AM05 gives ordered In0.75Ga0.25Sb0.5As1.5 (space group P3m1) a computed band gap of 0.00 eV.
PET-OMat-S (machine-learned potential) predicts that NbPd2 (space group Immm) (-1% (100) biaxial strain) has an energy relative to the unstrained structure of 2.789 meV/atom and an average in-plane stress (tensile positive) of -2.838 GPa.
rVV10 gives SrBi2S4 (space group R-3m) a volume of 27.1 Å^3/atom.
r²SCAN gives TiNiGe (space group P-62m) a mass per unit volume of 7.240 g/cm^3, a nearest-neighbor distance averaged over all atoms of 2.459 Å, a unit-cell parameter a of 6.208 Å, a c-axis lattice parameter of 3.695 Å and an average of the 4 shortest interatomic distances from the Ni site of 2.392 Å. Experimentally, TiNiGe (NiTiSi type, Pnma) has a density of 7.11 g/cm³ (293 K, X-ray density, X-ray diffraction).